C16H48Si8 (space group P-1, no. 2) by DFT-HSE06 => calculated minimum vertical gap between the valence and conduction bands 4.49 eV, calculated band gap including spin-orbit coupling 4.43 eV
Ca2Zn2P3 (calcium zinc phosphide) (space group C2/m, no. 12) by DFT-r2SCAN => electron effective mass me* along the b direction 0.24 m_0, me* (8° from a*) 0.71 m_0, electron effective mass at 8° from the c axis 2.4 m_0
HfZn8 (space group I4/mmm) by DFT-r2SCAN => Fermi-level density of states g(EF) in the presence of SOC 0.31 per eV per atom, binding energy per atom relative to free atoms (SOC included) 2.05 eV atom⁻¹
Ba2InGe2 (barium indium germanide) (space group P4/mbm, no. 127) by DFT-r2SCAN => interband contribution to ε2 at 3 eV 9.0, interband contribution to ε2 at 5 eV 8.0
Zn2MnSiO4(OH)2 (space group P21/c) by r2SCAN+U => magnetic moment 0.00 Bohr magnetons per atom
Mn-Pt-Cu compound Mn2Pt5Cu (space group I4/mmm, no. 139) by r2SCAN+SOC => magnetocrystalline anisotropy coefficient 2.54 MJ/m³, MAE 0.92 meV per magnetic atom, magnetocrystalline anisotropy field μ₀H_A 7.4 T, magnetic hardness parameter κ 2.07, theoretical limit of the magnetic energy product (BH)_max 149 kJ/m³, magnetic polarization J (spin only) 0.86 T
Ca2Ag2F7 (calcium silver fluoride) (space group C2/m, no. 12) by DFT-r2SCAN => local magnetic moment on Ag 0.31 Bohr magnetons
praseodymium gallate (space group Pnma, no. 62) by r2SCAN shifted to the HSE06 gap => RI at 589 nm (along a) 2.08, nb(589 nm) 2.06, refractive index n in the crystallographic c direction at λ = 589 nm 2.10
Cs3Pu2Br9 (cesium plutonium bromide) (space group P-3m1, no. 164) by DFT-HSE06 => calculated energy gap 3.31 eV
CaAc4Se7 (calcium actinium selenide) (space group Cm, no. 8) by r2SCAN+rVV10 => closest Ca–Se contact distance 2.90 Å, closest Ac–Se contact distance 3.02 Å
LaAuS2 (lanthanum gold sulfide) (space group P21/m, no. 11) by r2SCAN+rVV10 => closest Au–S contact distance 2.32 Å, closest La–S contact distance 2.88 Å
Sc2RuPdC (scandium ruthenium palladium carbide) (space group P4/mmm, no. 123) by DFT-r2SCAN => mean atomic volume 15.7 A^3/atom